Computed values

a Si dangling bond (backed by three Si) near the interface of SiO2 on Si(001), 0.8 Å into the Si from interface 2
functional: TASK
remark: one site in one model; one charge is only metastable; the same calculation in HSE06 failed its lab check
ε(+1/0) − E_VBM, Si: -0.43 eV